First-principles data

1. Pd2Tl2Pb13 (space group I4/m): r2SCAN meta-GGA net moment 0.00 μB/atom
2. CoThI6 (space group P-31c): r²SCAN+U+rVV10 density 5.42 g/cm³, energy above competing phases 35 meV/atom
3. PaCl4 (space group I41/amd): r2SCAN meta-GGA density 4.58 g/cm³, energy above competing phases -111 meV/atom, cohesive energy 4.56 eV/atom; vs experiment: density 4.72 g/cm³ (ThCl4 type, body-centred tetragonal, X-ray density, X-ray diffraction)
4. IrO3 (space group R-3c): r²SCAN+rVV10 volume 10.5 Å³/atom
5. Cs2Co3Cl8 (space group Cmmm): r²SCAN+U+rVV10 energy of formation -1.43 eV/atom
6. Pr3Pt3Bi4 (space group I-43d): r2SCAN meta-GGA (remark: 4f moments left out) net moment 0.00 μB/atom
7. Gd2Th5O13 (space group P1): r²SCAN, at 300 K with vibrations volume at 300 K with vibrations by r2SCAN 15.27 Å³ per atom
8. Sr2Mn2SbAs3 (space group Imm2): r²SCAN+rVV10 largest atomic moment 3.92 μB, lead of parallel spins over the best other order -450.1 meV per magnetic atom